First-principles data

Crystal & Case & Method & Remark & non-dissociative adsorption energy (negative if bound) [eV] \\
\hline
amorphous HfO2 with 6.7×10¹⁴ OH/cm² & aniline adsorbed, supercell area of 1.19 nm² & HSE06-D3(BJ)//r2SCAN+rVV10 & not checked against measurements; one patch of a glass that a learned potential made & -1.54 \\
amorphous Al2O3 with 7.2×10¹⁴ OH/cm² & Mo(CO)6 adsorbed on a full inhibitor layer of bis(dimethylamino)dimethylsilane (bound by SiMe2(NMe2)2 + H* → SiC4H12N* + C2H7N; 1.8 per nm²), supercell area of 1.11 nm² & optB88-vdW//r2SCAN+rVV10 & not checked against measurements; one patch of a glass that a learned potential made; the slab has a lower form & -0.71 \\
amorphous Si3N4 with surface densities of 4.3 NH2 and 4.3 NH per nm² & bis(ethylcyclopentadienyl)ruthenium adsorbed on a full inhibitor layer of CF3COOH (bound by CF3COOH + NH2* → C2O2F3* + NH3; 3.4 per nm²), supercell area of 1.16 nm² & optB88-vdW//r2SCAN+rVV10 & not checked against measurements; one patch of a glass that a learned potential made; the slab has a lower form & -0.96 \\
clean (0001) facet of Ru & H2 adsorbed on a full inhibitor layer of acetylacetone (enol) (bound by Hacac → C5H7O2* + ½ H2; 2.5 per nm²), supercell area of 1.57 nm² & optB88-vdW//r2SCAN+rVV10 & r2SCAN+rVV10 missed its lab check on layers' densities and losses; the adsorbed molecule has a nearly broken bond & -0.23 \\
amorphous SiO2 with 4.1 OH per nm² & bis(cyclopentadienyl)ruthenium adsorbed on a full inhibitor layer of butylphosphonic acid (bound by BuPO3H2 + OH* → PC4H10O3* + H2O; 3.4 per nm²), less one molecule per cell,, 1.45 nm² cell & rev-vdW-DF2//r2SCAN+rVV10 & not checked against measurements; one patch of a glass that a learned potential made; the slab has a lower form & -0.86 \\
TiN(111) covered by a complete O layer continuing the N sublattice, with H on one third of the O atoms & (dimethylamino)trimethylsilane adsorbed, supercell area of 0.93 nm² & RPBE//r2SCAN+rVV10 & not checked against measurements & 0.05 \\
clean (110) facet of W & MoOF4 adsorbed on a full inhibitor layer of butanethiol (bound by BuSH → C4H9* + S* + ½ H2; 2.7 per nm²), supercell area of 1.48 nm² & optB88-vdW//r2SCAN+rVV10 & not checked against measurements; the inhibitors move aside, over an unknown barrier & -2.62 \\
clean (110) facet of Mo & bis(ethylcyclopentadienyl)ruthenium adsorbed on a full inhibitor layer of trimethoxy(propyl)silane (bound by Si(nPr)(OMe)3 → SiC5H13O2* + CH2O* + ½ H2; 2.0 per nm²), supercell area of 1.54 nm² & rev-vdW-DF2//r2SCAN+rVV10 & not checked against measurements & -0.69 \\
amorphous Si2N2O substrate exposing 1.7 NH2, 3.4 OH and 3.4 NH sites per square nanometer & Mo(CO)6 adsorbed, supercell area of 1.18 nm² & rev-vdW-DF2//r2SCAN+rVV10 & not checked against measurements; one patch of a glass that a learned potential made; the slab has a lower form & -0.49 \\
bare TiSi2(001) in the C54 phase & tetrakis(dimethylamido)hafnium adsorbed on a full inhibitor layer of 3-hexyne (bound by hexyne → C6H9* + H*; 2.6 per nm²), less one molecule per cell,, supercell area of 1.57 nm² & r2SCAN+rVV10 & not checked against measurements; the slab has a lower form & -1.93 \\
amorphous WO3 slab with a surface OH density of 4.1 per nm², modeling the native oxide on tungsten & MoF6 adsorbed, supercell area of 1.46 nm² & HSE06-D3(BJ)//r2SCAN+rVV10 & not checked against measurements; one patch of a glass that a learned potential made & -0.45 \\
bare Pt(111) & HfCl4 adsorbed on a full inhibitor layer of ethanol (bound by EtOH → C2H5O* + ½ H2; 4.2 per nm²), less one molecule per cell,, 1.67 nm² cell & optB88-vdW//r2SCAN+rVV10 & not checked against measurements & -1.62 \\